At the PBEsol level, a slab cut parallel to the (001) plane of MoCo2 (about 8 Å thick ({0001} on the underlying hexagonal axes), with Ru for the outermost Co) shows a DOS within ~0.2 eV of EF of 1.086 states/eV per atom.

At the r2SCAN+SOC level, Ru substituting for Re in KReBr6 in R-3 (1 in 4) (remark: doubtful) shows a DOS within ~0.4 eV of EF of 0.440 states/eV per atom, a total spin magnetic moment of the cell of 8.593 μB and a largest local magnetic moment (spin contribution) of 1.928 μB.

At the GAM level, CaCu3Si3GeO12 in R-3 shows a hole effective mass (harmonic mean over directions) of 3.600 m_e, a largest local magnetic moment (spin contribution) of 0.548 μB and an alloy formation enthalpy from the Im-3 parent compounds CaCu3Ge4O12 and CaCu3Si4O12 of 6.095 meV per atom.

According to r2SCAN, Zn2HfO4 in Pbam has a CBM effective mass of 0.33 m_e.

According to r2SCAN+rVV10, Hf2Pt3Se5Te5 in P1 has a DOS within ~0.4 eV of EF of 0.287 states/eV per atom.

At the SCAN+rVV10 level, the neutral Sn self-interstitial in AgCuIn2Sn2S8 in Imm2 (28-atom cell, from the pure elements) (remark: doubtful: it includes the strain energy of another functional's geometry) shows an E_f of 1.48 eV.

At the HSE06 level, the (10-11) facet of NiSn in P6/mmm (11.4 Å film) shows a theoretical Eg of 0.00 eV.

According to optB88-vdW, neutral interstitial C in BaCu2GaS4 in I-42m (32-atom cell) has a DOS within ~0.4 eV of EF of 0.332 states/eV per atom.

According to HSE06, La2Zr2GeO9 in C2/m (remark: doubtful: it includes the strain energy of another functional's geometry) has a formation energy of -3.19 eV atom⁻¹.

According to HSE06, HfZr2TiS6O2 in C2 has a theoretical Eg of 1.60 eV.

At the HSE06 level, the (10-10) facet of Mn2AlO6 in P-31m (8.1 Å film) shows an ionization potential of 6.75 eV.

According to r2SCAN, the (11-20) facet of TaCrB4 in P6/mmm (6.1 Å film) has a magnetic moment of 0.16 μ_B/atom.

At the HSE06 level, As substituting for Ge in Ti5Ge2Bi in Fmmm (1 in 8) shows a DOS within ~0.4 eV of EF of 0.659 states/eV per atom.

At the PBEsol level, Cu2ZnSiSSe3 in Cm shows a K0 of 78 GPa.

At the PBEsol level, a neutral La-on-Al antisite (5-fold site) in La2Ag4ZnAl3 in C222 (30-atom cell) shows a mean outward NN displacement Δr around the defect of 0.316 angstrom and a maximum host-atom displacement Δr_max of 0.389 angstrom.

According to PBEsol, the (001) surface of LaZr2Sn in Cmcm (6.6 Å film) has a work function Φ of 3.41 eV.